| compound | space group | case | functional | remark | result |
|---|---|---|---|---|---|
| titanium carbide (TiC) | Fm-3m | substitutional Co impurity at the Ti site (Co(Ti)) | PBEsol on r²SCAN geometries | not checked against measurements | solution energy (against bulk Co and bulk Ti) 4.18 eV |
| •C≡Si_3 centre near the polar-face 4H-SiC/SiO2 interface | - | 0.8 Å into the 4H-SiC from interface 2, the C face, (000-1), of 4H-SiC against SiO2, total charge 0, reaction: among the atoms of C• + HCl, a step that breaks Cl-H and forms Si-Cl and O-H | HISS | one path at one site in one model; not checked against measurements | energy of the initial state relative to the neutral dangling bond alone and HCl in the gas 0.27 eV; energy of the final state relative to the neutral dangling bond alone and HCl in the gas 1.58 eV; reaction energy from separated reactants to separated products 2.87 eV |
| the gas-phase dissociative ionization e⁻ + CuCl(NH2) → CuCl + NH2⁺ + 2 e⁻ | - | - | r²SCAN-D4//ωB97X-D3(BJ) | not checked against measurements; the double hybrid and the other functionals disagree | thermochemical threshold energy at 0 K 13.89 eV |
| Cs–Ta pair (neutral atoms, isolated) | - | lowest electronic state located, positive if the negative end points away from Ta | scalar-relativistic r²SCAN | - | dipole moment (1.5 Å apart) -0.64 D; dipole moment (1.6 Å apart) -0.77 D; dipole moment (1.8 Å apart) -1.46 D; dipole moment (2 Å apart) -2.77 D; dipole moment (2.2 Å apart) -5.48 D; dipole moment (2.4 Å apart) -5.50 D |
| amorphous InGaZnO_x (In/Ga/Zn molar ratio 1/3/2) | - | Zn atom (bonded to 4 O at 1.89 to 2.02 Å), pristine, quenched model 7 | LAK on r²SCAN geometries | such values missed their lab check; a learned potential made the glass | quadrupole coupling C_Q of ⁶⁷Zn -21.4 MHz |
| amorphous In-Ga mixed oxide with a molar In-to-Ga ratio of 3:1 | - | O atom (bonded to 1 In and 2 Ga; 2.99 Å from the defect) at an O vacancy (charge 0; the missing O was bonded to 2 In and 1 Ga; nearest metals Ga at 1.6 Å, In at 2.0 Å, In at 2.6 Å, In at 2.9 Å and In at 3.7 Å) | r2SCAN | such values missed their lab check; a learned potential made the glass | quadrupole coupling C_Q of ¹⁷O 4.77 MHz; field-gradient asymmetry η 0.64 |
| Ti monomer on Ni(111) | - | - | RPBE | - | distance to the nearest Ni atom (at the easiest hop's saddle) 2.17 Å; height above the clean surface's outermost atom (at the easiest hop's saddle) 1.65 Å; Bader charge (at the easiest hop's saddle) 1.05 e; magnitude of its Hirshfeld spin moment (at the easiest hop's saddle) 0.50 μB |
| vacant O site near the interface of SiO2 on both polar faces of GaN | - | interface 1, GaN (0001) (Ga face)/amorphous SiO2, d = 2.5 Å into the SiO2, site bonded to 2 Si atoms | HSE06 | one site in one model; a metastable level; this method missed its lab check; includes rebonding | vertical level above valence band of GaN (charge +1 to 0) 2.81 eV; relaxation energy after the vertical transition (charge +1 to 0) 1.98 eV; vertical level above valence band of GaN (charge 0 to +1) -0.21 eV; relaxation energy after the vertical transition (charge 0 to +1) 1.04 eV; mass-weighted displacement ΔQ between the charge states (+1/0) 2.7 amu^½ Å |
| the aqueous oxidation of the Si-Si bond of SiH2(OH)-SiH2PH2 (a cluster model of phosphorus-doped silicon) by H2O2 | - | 3 further explicit waters, etchant at 1 mol/L, multistep oxidation | ωB97M-V/SMD//B3LYP-D4 | this method missed its lab check | gas-phase electronic part of the Gibbs energy barrier at 25 °C 6.3 kJ/mol; continuum solvation part of the Gibbs energy barrier at 25 °C 31.8 kJ/mol; zero-point part of the Gibbs energy barrier at 25 °C 1.9 kJ/mol; thermal enthalpy part of the Gibbs energy barrier at 25 °C -0.7 kJ/mol; entropic (-TΔS) part of the Gibbs energy barrier at 25 °C 52.9 kJ/mol |
| the gas-phase dissociative electron attachment e⁻ + Sn(OH)4 → Sn(OH)3⁻ + OH | - | - | PBE0-D3(BJ)//ωB97X-D3(BJ) | not checked against measurements | thermochemical threshold energy at 0 K 0.73 eV |
| Cu(111) (clean surface) | - | reaction Hf(NO3)4 → HfN4O12* (with its ring open) at a full inhibitor layer of aniline (bound by aniline → C6H6N* + ½ H2; 5.4 per nm²), less one molecule per cell,, lateral cell area 1.48 nm², under 10 Pa of gas | transition-state theory on r²SCAN+rVV10 | not checked against measurements; from a constrained structure, not a true saddle; the product can fall back, so it assumes a further step that takes 1 s; the top may be a constrained point on the way into the layer; with estimated vibrations | log10 of the net rate per site in s⁻¹, ignoring competing reactions (150 °C) -12.5; log10 of the net rate per site in s⁻¹, ignoring competing reactions (250 °C) -10.3; log10 of the net rate per site in s⁻¹, ignoring competing reactions (350 °C) -10.1 |
| amorphous Si3N4, surface groups: 4.3 NH2/nm² + 4.3 NH/nm² | - | reaction N-H* + SiH3(nBu) → N-SiH2(nBu)* + H2 (SiH3(nBu) = butylsilane), 1.16 nm² supercell | HSE06-D3(BJ)//r²SCAN+rVV10 | not checked against measurements; its edge-sharing tetrahedra may be unusually reactive; one patch of a glass that a learned potential made; the slab has a lower form | reaction energy (from the separated reactants to the adsorbed products) -1.04 eV; reaction energy (from the separated reactants to the separated products) -0.96 eV; desorption energy of the gaseous product 0.08 eV |